{"compound": "RuTi", "space_group": "Pm-3m", "system": "Ag migration by the vacancy mechanism, on Ti's site, paired with a vacancy of Ti", "method": "r²SCAN", "Bader charge of Ag in the lowest-energy configuration [e]": -0.37, "local magnetic moment on Ag in the most stable configuration [μB]": 0, "ground-state relaxation volume [Å³]": -4.3, "shortest Ag-Ru distance in the lowest-energy state [angstrom]": 2.75, "shortest Ag-Ti distance in the lowest-energy state [angstrom]": 2.97}
{"compound": "Ni3Si", "space_group": "Pm-3m", "system": "added Ag atom, having taken the site of one Ni, which it pushed off", "method": "r²SCAN", "q_Bader(Ag) [e]": -0.12, "Ag magnetic moment [μB]": 0, "trace of the relaxation volume tensor [Å³]": 25.6, "closest Ag-Ni contact [angstrom]": 2.54, "closest Ag-Si contact [angstrom]": 2.62}
{"compound": "clean Ag(111)", "system": "surface Ag atom (bonded to 2 H and 9 Ag; 0.1 Å above the adsorbate-free surface's top heavy atom) beside the adsorbed product of the step H2 → H* + H* (H2 dissociates at a bond to H), adsorbate coverage of 0.87 per nm²", "method": "r2SCAN on r2SCAN+rVV10 geometries", "remark": "the product may have lower forms", "Bader charge on Ag in the ground state [e]": 0.14, "atoms-in-molecules (AIM) charge on Ag with the core vacancy present and its charge counted [e]": 0.58}
{"compound": "extra silver atom in porous organosilicate glass (SiCOH) with a 2:3 methyl-to-Si ratio", "system": "q = +1 e, averaged over the simulation cells", "method": "r²SCAN", "remark": "the glass is a bond-switching model", "Bader charge of Ag at the start of migration [e]": 0.73, "total magnetic moment in the initial state of migration [μB]": 0.0, "distance from Ag to its nearest atom at the start of migration [angstrom]": 2.25, "elastic strain energy of the glass network at the start of migration [eV]": 0.48}
{"compound": "Ag atom dissolved interstitially in amorphous Zr2Al2O7", "system": "for q = 0, averaged over cells with only the lowest-energy site of each counted", "method": "r²SCAN", "remark": "a learned potential made the glass; charge or spin leaves the guest in some cells", "net atomic charge of Ag from Bader analysis [e]": 0.43, "total spin magnetic moment [μB]": 1}
{"compound": "interstitial Ag in organosilicate glass (SiCOH), CH3/Si = 1/3", "system": "q = 0 e, averaged over the simulation cells", "method": "r²SCAN", "remark": "the glass is a bond-switching model", "Bader net charge qB of Ag at the top of the migration barrier [e]": 0.10, "saddle-point net spin moment for migration [μB]": 1, "NN distance of Ag (migration transition state, TS) [angstrom]": 2.44, "strain energy of the amorphous host at the migration saddle point [eV]": 0.18}
{"compound": "RhAl", "space_group": "Pm-3m", "system": "silver diffusion by exchange with a vacancy, Al-site substitutional–vacancy pair, vacancy also on the Al site", "method": "r²SCAN", "q_Bader(Ag) at the transition state [e]": 0.05, "Ag magnetic moment at the saddle point [μB]": 0, "V_rel (saddle point) [Å³]": 6.4, "nearest silver-rhodium distance at the transition state [angstrom]": 2.45}
{"compound": "NbSi2", "space_group": "P6222", "system": "silver incorporated on the silicon sublattice", "method": "r²SCAN", "q_Bader(Ag) [e]": -0.50, "Ag magnetic moment [μB]": 0, "trace of the relaxation volume tensor [Å³]": 7.0, "closest Ag-Si contact [angstrom]": 2.59, "closest Ag-Nb contact [angstrom]": 2.72}